cubic Hg3P2 (Pn-3m, No. 224) by PBEsol → calculated band gap 0.00 eV
Sn3CdO4, two-dimensional structure, on the lattice of Sn3ZnO4 by HSE06@PBE → calculated band gap 2.22 eV
rhombohedral Ti8O13 (R-3, No. 148) by HSEsol → calculated band gap 0.54 eV
orthorhombic KCuHgI4 (P222, No. 16) by HSEsol → calculated band gap 2.04 eV